crystal	symmetry	case	functional	remark	result
Sb2Te2S	R-3m	-	r²SCAN+rVV10	-	volume 30.0 Å³/atom
(01-11) Ba3Ta2VO9 surface	P-3m1	Ba3O3-terminated, with Ta2VO6 beneath, from the bulk band edges	r²SCAN+U	The ionisation energy lies outside the usual range, so it may be wrong	electron affinity -0.04 eV
Pt(Te0.74S0.26)2	P-3m1	chemically disordered alloy	r²SCAN+rVV10	-	energy of formation -0.38 eV/atom
Ca4SiN4	P21/c	Si vacancy	HSE06	-	transition level above valence band (-1/-2) 2.17 eV; transition level below conduction band (-1/-2) 0.30 eV
Cu3NbSe2S2	Cmm2	Se on S's site, in the growth that favours it most	r²SCAN with HSE06 band edges	-	formation energy with Fermi level in mid gap 0.03 eV
ZnGa2SiAs4	I-42m	point defect C_As	HSE06	-	transition level above valence band (0/-1) 0.02 eV; transition level below conduction band (0/-1) 1.66 eV
BaSn5	P6/mmm	(0001) surface, ending in half a plane of Ba over 2 Sn	r²SCAN	-	tensile surface stress averaged over directions 0.2 N/m
(100) NaAu2 surface	Fd-3m	terminated by a half-occupied layer of Na, with 2 Au beneath	r²SCAN	-	surface energy 0.77 J/m2
(001) ZnSnSbAs surface	Cc	terminated by a half-occupied layer of SbAs, with ZnSn beneath	r²SCAN+rVV10	-	mean surface energy 0.76 J/m²; mean tensile surface stress averaged over directions 1.0 N/m
ThAgIn	P63/mmc	neutral Ag vacancy, Ag-rich	r²SCAN	-	unrelaxed formation energy 1.21 eV; change of net moment 0.0 μB
Ga2Si2O7	P2_1/c	point defect V_Ga, in the growth that favours it most	r²SCAN with HSE06 band edges	-	formation energy with Fermi level in mid gap 4.37 eV
In0.896Ga0.104Se	R3m	random alloy	r²SCAN+rVV10	-	mean nearest neighbour distances (In–In) 2.78 Å; mean nearest neighbour distances (In–Ga) 2.63 Å; mean nearest neighbour distances (In–Se) 2.64 Å; mean nearest neighbour distances (Ga–Se) 2.47 Å